DFT results

Task: estimate the DD-r²SCAN result for Se on the O site in ZnGaInO4 [#10] (ordered-cation model, O site with local environment Ga×1, In×3, mean 2.15 Å, N↑ − N↓ equivalent to 0 μB at q = +4 and 1 μB at q = +3) (remark: it has rearranged away from the named sites; one charge is never the lowest (negative U); an unsure charge correction).
Answer: ΔQ (+4/+3) 4.76 amu^½ Å and max. atomic displacement, +4/+3 0.35 Å

Q: What does ωB97M-V/C-PCM//B3LYP-D4 give for the aqueous cleavage of the Si-O bond of Si(NH2)2(OH)-OSiH3 (a cluster model of silicon oxynitride) by F⁻ (3 further explicit waters, etchant at 1 mol/L, associative path) (remark: this method missed its lab check; the change with temperature is unreliable)?
A: The log10 of the per-bond transition state theory rate in s⁻¹ at 80 °C in 1 M etchant is 1.4.

Q: What does ωB97M-V/SMD//B3LYP-D4 give for the reaction of Ge(OH)3-H with F⁻ in water that breaks the Ge–H bond (3 additional explicit H₂O, etchant at 1 mol L⁻¹, associative reaction path) (remark: this method missed its lab check; the change with temperature is unreliable; ωB97M-V's barriers for Ge and SiGe are far above those from measured etch rates)?
A: The ΔG‡(80 °C, largest rise from reactants or any earlier minimum) is 160.9 kJ/mol and the log10 of the per-bond transition state theory rate in s⁻¹ at 80 °C in 1 M etchant is -10.9.

Task: estimate the r²SCAN ΔSCF on r²SCAN+rVV10 geometries result for a Si atom (bonded to 2 H and N, and to Ni of the surface) of intact adsorbed trisilylamine on pristine NiSi(010) in the Pnma setting with b as the smallest lattice parameter (adsorbed at an areal density of 0.89/nm²) (remark: not checked against measurements; the thin slab distorts; the surface is metastable, as it has a lower form; partly dissociated, with a bond stretched by over 18%; at best metastable, as a reacted form is lower).
Answer: Si 2p3/2 CLS (reference: Si bonded to 3 H and N in SiH3(NSi2H6) gas, WF of the adsorbate-free surface added) -1.81 eV, initial-state part of the Si 2p3/2 shift (relative to Si bonded to 3 H and N in gaseous SiH3(NSi2H6), after adding the adsorbate-free surface's work function) 1.20 eV and final-state (screening) part of the Si 2p3/2 shift (relative to Si bonded to 3 H and N in gaseous SiH3(NSi2H6), after adding the adsorbate-free surface's work function) -3.01 eV

Task: estimate the r²SCAN+rVV10 on rescaled rev-vdW-DF2 geometries result for one Ga atom filling a monovacancy 3.0 Å beneath the Ru(10-10) surface (remark: the same calculation in rev-vdW-DF2 missed its lab check on pure metals).
Answer: ΔE_sub (Ga from GaH3(g) − 3/2 H2(g), Ru to Ru(s)) -1.53 eV and segregation energy relative to the equivalent site 4.6 Å below the surface (negative if this site is favored) 0.11 eV

Q: What does PBEsol on rescaled r²SCAN geometries give for an isolated 0.47 nm thick (10-10) slab of Os [#194] (4-atomic-layer slab, Os termination on both sides, each cut 0.79 Å above the adjacent layer, 300 K, current ∥ [0001]) (remark: not checked against measurements)?
A: The ballistic conductance per unit width is 10.0 G₀/nm, the Sharvin conductance per unit area is 1.64 ×10¹⁵ S/m², the (G_bal/A)/(G_bal/A)_bulk is 1.13 and the ratio of electrical conductivity to that of the bulk for a common constant relaxation time is 0.757.

Q: What does r²SCAN+rVV10 on rescaled rev-vdW-DF2 geometries give for one B atom filling a single Ti vacancy 1.0 Å beneath the Si-terminated (111) facet of TiSi2 (C54) (axis convention a < b < c, B relaxes away from the substitutional site) (remark: the same calculation in rev-vdW-DF2 missed its lab check on pure metals; the clean surface is partly reconstructed; a host atom moved far off its site; reference state: metastable, as the impurity lies lower away from the site)?
A: The segregation energy relative to the equivalent site 4.7 Å below the surface (negative if this site is favored) is -1.84 eV.

Task: estimate the HSE06 hybrid DFT result for Sc on the Hf site in monoclinic HfO2 [#14] (charge 0, spin 1/2, about C1 symmetry, nucleus: Sc with 7 O at 2.05 to 2.33 Å, part of the defect, 2.19 Å from the atom with the most spin) (remark: not checked against measurements; a lower, rearranged state exists).
Answer: ⁴⁵Sc quadrupolar coupling constant CQ -12.4 MHz and asymmetry parameter of the electric-field-gradient (EFG) tensor 0.11

Q: What does CCSD(T)//ωB97X-D3(BJ) give for the gas-phase dissociation GaMe(NH3) → Ga(NH3) + CH3 (remark: not checked against measurements)?
A: The BDE(0 K) is 2.64 eV.

Task: estimate the PBEsol + Landauer transport result for B at the Σ3 (112)[1-10] twin (coherent, symmetric tilt) in bcc Mo (interstitial impurity, 8.22 impurity atoms per nm²) (remark: the same calculation in r2SCAN missed its lab check on pure metals' clean boundaries; may not be converged).
Answer: change in specific resistance relative to the clean grain boundary 0.275 fΩ m², AR 0.924 fΩ m², ⟨R⟩, average electron reflection probability 53.4 % and area-normalised Landauer conductance, G/A 0.5782 ×10¹⁵ S/m²

Q: What does optB88-vdW//rev-vdW-DF2 give for an adlayer of NO on Mo/Si-terminated tetragonal MoSi2(110) (1.25 nm² cell) (remark: not checked against measurements; at best metastable in rev-vdW-DF2)?
A: The coverage-averaged adsorption energy at 0.8/nm², per adsorbate, negative when stable is -3.19 eV and the coverage-averaged adsorption energy at 6.4/nm², per adsorbate, negative when stable is -2.59 eV.

Q: What does binary-encounter-Bethe (BEB) theory on Hartree-Fock orbitals with an ωB97M-V threshold give for gaseous SiF2Cl (name: chlorodifluorosilyl radical)?
A: The total electron-impact ionization cross section at the peak is 7.03 Å².

Task: estimate the HSE06 on r²SCAN+rVV10 geometries result for polar orthorhombic (Pca21) Hf0.5Zr0.5O2 with Co on 3.12% of the cation sites and compensating vacancies on 1.56% of the O sites (stress-free, one quasi-random Zr16Hf15CoO63 cell) (remark: not checked against measurements).
Answer: calculated band gap (counting any defect levels) 4.33 eV

Q: What does PBE0-D3(BJ)//ωB97X-D3(BJ) give for electron attachment to an isolated TiF(OH)2 molecule with dissociation into neutral TiF(OH) and the OH⁻ anion (remark: not checked against measurements)?
A: The thermodynamic threshold energy at 0 K is 3.44 eV.

Task: estimate the r²SCAN + transition-state theory with a kT/h prefactor result for a Si dangling bond (backed by two C and one N) near the interface of nitrided SiO2 on 4H-SiC(11-20) (0.6 Å into the 4H-SiC from interface 2, total charge 0, reaction: Si• + H2O → Si-OH + H) (remark: one path at one site in one model; the bonds that change differ from those named; an end point may not be fully relaxed; the reactants have a lower arrangement; not checked against measurements).
Answer: log10 of the forward rate constant (s⁻¹) from the ZPE-corrected barrier at 125 °C 4.5 and log10 of the forward rate constant (s⁻¹) from the ZPE-corrected barrier at 400 °C 8.2

Task: estimate the r²SCAN-D4/SMD//B3LYP-D4 result for the aqueous cleavage of the Ga-O bond of Ga(OH)2(H2O)-OSn(OH)3 (a cluster model of an oxide of In, Ga, Zn or Sn, such as IGZO or ITO) by H3PO4 (3 further explicit waters, etchant at 1 mol/L, a path on which the metal first binds the new group) (remark: this method missed its lab check; the change with temperature is unreliable; rough, as its top isn't a saddle; the metal has fewer neighbors than in many solids, so may react far more easily than its film; the metal may hold too few waters; ωB97M-V's barriers on metals are below measured ones; forms with a further bridge, which can be much lower, were left out).
Answer: log10 of the per-bond transition state theory rate in s⁻¹ at 80 °C in 1 M etchant 6.9 and log10 of the per-bond transition state theory rate in s⁻¹ at 160 °C in 1 M etchant 8.1

Q: What does LAK on r²SCAN geometries give for an In atom (bonded to 5 O at 2.04 to 2.16 Å) in amorphous In-Ga-Zn oxide (In:Ga:Zn = 5:1:3) (defect-free, quenched sample 2) (remark: such values missed their lab check, which had only other elements; a learned potential made the glass)?
A: The ¹¹⁵In NQCC (C_Q) is 127 MHz.

Q: What does r²SCAN-D4//ωB97X-D3(BJ) give for dissociative electron ionisation of an isolated RuS molecule into Ru⁺, neutral S and 2 outgoing electrons (remark: not checked against measurements; includes a large, rough spin-orbit shift; an atom's spin-orbit lowering may be too small)?
A: The thermodynamic threshold energy at 0 K is 11.88 eV.

Q: What does ωB97M-V//r²SCAN+rVV10 give for the etch step (*F)3(*O)2(*OH)ZrF → the surface without it + ZrF4(g) (ZrF4 leaving; once the site has reacted with 4 HF) on bare (-111) surface of monoclinic ZrO2 (simulation cell with a 1.33 nm² cross-section parallel to the surface) (remark: not checked against measurements; other bonds change too)?
A: The reaction energy (to separated products), optimal site found is 3.84 eV.

Q: What does harmonic transition-state theory on optB88-vdW//rev-vdW-DF2 give for the elementary step Ta(NH2)Br3* → Ta(HBr)(NH)Br2* on the N termination of ε-TaN(10-11) (remark: the same calculation in rev-vdW-DF2 missed its lab check on barriers; only an estimate, as no saddle converged)?
A: The log10 of the forward rate constant in s⁻¹ at 200 °C is -4.7, the log10 of the forward rate constant in s⁻¹ at 300 °C is -1.5, the log10 of the forward rate constant in s⁻¹ at 400 °C is 0.8 and the log10 of the reverse rate constant in s⁻¹ at 300 °C is 7.7.

Task: estimate the transition-state theory on ωB97M-V//r²SCAN+rVV10 result for the reaction O-H* + Hf(OiPr)4 → O-Hf(OiPr)3* + iPrOH (Hf(OiPr)4 = tetraisopropoxohafnium) on amorphous Ta2O5 with 4.7 OH per 100 Å² of surface (A = 1.27 nm², P = 10 Pa) (remark: r2SCAN+rVV10 missed its lab check on sticking probabilities; an upper limit; no saddle was found; one patch of a glass that a learned potential made; the path is probably at a poor site; the slab has a lower form).
Answer: base-10 logarithm of the reactive sticking coefficient, 250 °C 0.0

Q: What does r²SCAN ΔSCF give for the O vacancy complexed with Al on the Si site in α-quartz SiO2 (charge +1, atom: O with 3 Si at 1.77 to 1.82 Å, 1.8 Å from the defect) (remark: such values missed their lab check; an unsure alignment)?
A: The O 1s core-level shift relative to the perfect crystal is 3.02 eV and the initial-state contribution to the O 1s core-level shift relative to the perfect crystal is 3.42 eV.

Task: estimate the ωB97M(2)//PBE0-D3(BJ) result for the gas-phase reaction ReO3Me + HF → ReO3F + CH4 (remark: not checked against measurements).
Answer: reaction enthalpy change, ΔH_rxn (298 K) -59.8 kJ/mol

Task: estimate the r²SCAN+rVV10 with HSE06 band edges result for Ca on W's site in 2H-WS2 [P63/mmc].
Answer: highest stable charge q 0.00 e and lowest stable charge state -2 e